{"compound": "InP", "system": "interstitial N atom (Nᵢ)", "method": "DD-RSH-CAM", "N–P nearest-neighbour bond length for charge +2 [Å]": 1.63}